DFT results

Formula	Space group	Theory	Bulk modulus B0 [GPa]
HgZnS2	P-6m2	MACE-MPA-0 (machine-learned potential)	53